Calculated properties

Sr2InO3F (P4/nmm) was studied in HISS, where its Debye temperature derived from elastic moduli equals 334.6 K. ZrPdSn (P63/mmc) was studied in PET-OMAD-S (machine-learned potential), where its Debye temperature derived from elastic moduli equals 300.6 K. Within HISS, CsYIn2Br6 (R3) is found to have a Debye temperature derived from elastic moduli of 69.00 K. Within HISS, RaAgSF (P4/nmm) is found to have a Debye temperature derived from elastic moduli of 222.8 K. PtPd2Cu (P4/mmm) was studied in HSE06, where its Debye temperature derived from elastic moduli equals 275.3 K. Within PBEsol, Ti3Mo (Cmcm) is found to have a Debye temperature derived from elastic moduli of 311.7 K. Experimentally, Ti0.75Mo0.25 (alloy, bcc (β), Im-3m) has a Debye temperature of 320 K (calorimetric, low-temperature specific heat). Within vdW-DF-C09, Ba3Mg3Sb2AsH3 (R3) is found to have a Debye temperature derived from elastic moduli of 274.2 K. NiCuGe (Amm2) was studied in PBEsol, where its Debye temperature derived from elastic moduli equals 350.8 K. Within PBEsol, CsK2I3 (P-3m1) is found to have a Debye temperature derived from elastic moduli of 114.9 K. MoSi2-type Ti2Pd was studied in PBEsol, where its Debye temperature derived from elastic moduli equals 411.2 K. Mg2AgAlTe4 (I-42m) was studied in r2SCAN, where its Debye temperature derived from elastic moduli equals 194.0 K. Na2MgZnAs2 (P-4m2) was studied in PBEsol, where its Debye temperature derived from elastic moduli equals 298.2 K. Within LDA, Pb5S2Te3 (C2/m) is found to have a Debye temperature derived from elastic moduli of 210.4 K. Within PBEsol, InSc2Zr (P4/mmm) is found to have a Debye temperature derived from elastic moduli of 334.3 K. InAl4NAs4 (Imm2) was studied in MACE-MPA-0 (machine-learned potential), where its Debye temperature derived from elastic moduli equals 320.4 K. TiWNiAl (F-43m) was studied in optPBE-vdW, where its Debye temperature derived from elastic moduli equals 295.7 K. Rb2CdGeS4 (I-4) was studied in PBEsol, where its Debye temperature derived from elastic moduli equals 161.1 K. HfPt2Au (I4/mmm) was studied in HSE06, where its Debye temperature derived from elastic moduli equals 289.5 K. Within optPBE-vdW, CaNbSbO6 (Cm) is found to have a Debye temperature derived from elastic moduli of 439.0 K. Within GFN1-xTB (tight binding), SnSi5 (P2/m) is found to have a Debye temperature derived from elastic moduli of 403.2 K. NbVN2 (Pmm2) (1:1 superlattice) was studied in HSE06, where its Debye temperature derived from elastic moduli equals 911.0 K. Within PBEsol, BiInS3 (P21/m) is found to have a Debye temperature derived from elastic moduli of 186.2 K. InAl3P2Sb2 (Cmm2) was studied in PET-MAD-S 1.6 (machine-learned potential), where its Debye temperature derived from elastic moduli equals 312.2 K. NbSi4GeC4 (Cm) was studied in PBEsol, where its Debye temperature derived from elastic moduli equals 633.4 K. MgTi2Ir (Fm-3m) was studied in PBEsol, where its Debye temperature derived from elastic moduli equals 307.4 K. Ti2VPd3Ge3 (Amm2) was studied in PBEsol (remark: not the ground state; doubtful), where its Debye temperature derived from elastic moduli equals 402.1 K. Mg2AlIn3O8 (R-3m) was studied in PBEsol, where its Debye temperature derived from elastic moduli equals 508.6 K. Within PBEsol, Ag2HgSiOTe3 (Cm) is found to have a Debye temperature derived from elastic moduli of 138.4 K. Within PBEsol, GeTi3O8 (P2/m) is found to have a Debye temperature derived from elastic moduli of 761.8 K. IrRh2Zn (I-4m2) was studied in PBEsol, where its Debye temperature derived from elastic moduli equals 398.1 K. Within optB88-vdW, BaHN (I4mm) is found to have a Debye temperature derived from elastic moduli of 275.0 K. Al3P2As (Imm2) was studied in PET-OMAD-S (machine-learned potential), where its Debye temperature derived from elastic moduli equals 449.6 K.